DFT (PBEsol) predicts that KScZr2O6 [Amm2] has a conduction-band effective mass of 1.47 m_e.
optB88-vdW gives MoW<sub>3</sub>S<sub>2</sub>Se<sub>6</sub> [#6] (+4.5% strain applied along the [010] axis) a conduction-band effective mass of 0.61 m_e.
r²SCAN+D3(BJ) predicts that SiH [#164] (-3% biaxial (0001) strain at constant perpendicular cell length) has a conduction-band effective mass of 0.30 m_e.
DFT (PBEsol) gives Bi2InGaO6 [P-6m2] a conduction-band effective mass of 0.38 m_e.
PW91 gives Pb<sub>5</sub>STe<sub>4</sub> [#139] a conduction-band effective mass of 0.18 m_e.
RPBE gives LaLuO3 [P21/m] a conduction-band effective mass of 1.54 m_e.
GFN1-xTB (tight binding) gives GeSi<sub>7</sub>C<sub>8</sub> [#156] a conduction-band effective mass of 0.54 m_e.
r2SCAN meta-GGA predicts that tetragonal BiOBr [P4/nmm] (+2.4% biaxial strain in the (001) plane, other dimensions held) has a conduction-band effective mass of 0.37 m_e.
MS2 predicts that tetragonal BaTiO3 [P4mm] has a conduction-band effective mass of 0.68 m_e. In experiments on it, the electron mass is 6.5 m_e.
GLLB-SC gives ZnMgSSe [#25] (ε = +2% along [001], all other strain components zero) a conduction-band effective mass of 0.22 m_e.
GLLB-SC predicts that Ba<sub>3</sub>SrTa<sub>2</sub>O<sub>9</sub> (barium strontium tantalum oxide) [#164] has a conduction-band effective mass of 0.91 m_e.
DFT (PBEsol) predicts that CdZnIn<sub>4</sub>O<sub>8</sub> (cadmium zinc indium oxide) [#216] (P = 20 GPa) has a conduction-band effective mass of 0.21 m_e.
DFT (PBEsol) predicts that SnGeSi<sub>8</sub>C<sub>10</sub> [#6] has a conduction-band effective mass of 0.32 m_e.
TPSS predicts that GeSi3O8 [Cmmm] (+1.6% biaxial strain in the (001) plane, other dimensions held) has a conduction-band effective mass of 0.38 m_e.
DFT (PBE) gives lead metaniobate (PbNb<sub>2</sub>O<sub>6</sub>) [#146] (-0.5% (0001) biaxial strain) (remark: doubtful) a conduction-band effective mass of 5.30 m_e.
PBE+D3(BJ) gives HfSnS<sub>4</sub> (hafnium tin sulfide) [#164] a conduction-band effective mass of 0.45 m_e.
DFT (PBE) predicts that ZrOS [P213] has a conduction-band effective mass of 0.98 m_e.
DFT (PBEsol) predicts that barium yttrium tantalate (Ba<sub>2</sub>YTaO<sub>6</sub>) [#123] (+2% strain applied along the [110] axis) (remark: doubtful) has a conduction-band effective mass of 0.63 m_e.
r2SCAN meta-GGA predicts that cesium lead iodide (CsPbI<sub>3</sub>) [#221] (at the lattice parameters of CsPbBr<sub>3</sub>) has a conduction-band effective mass of 0.11 m_e.
PBE+D3 predicts that CuC<sub>5</sub>N<sub>3</sub>H<sub>4</sub>S [#4] (P = 2 GPa) (remark: doubtful) has a conduction-band effective mass of 3.44 m_e.
r2SCAN meta-GGA predicts that InGa3N4 [P3m1] (on the lattice of InAl3N4) has a conduction-band effective mass of 0.17 m_e.
DFT (PBE) gives lanthanum tantalate (LaTaO<sub>4</sub>) [#13] (applied [001]–[010] shear of +2.25%) (remark: doubtful: the k-points may have missed a band edge, or a crossing of bands) a conduction-band effective mass of 1.83 m_e.
DFT (PBE) predicts that NaLiS2 [P63/mmc] has a conduction-band effective mass of 0.38 m_e.
mBJ gives BiPb2TaO6 [Pmm2] a conduction-band effective mass of 0.78 m_e.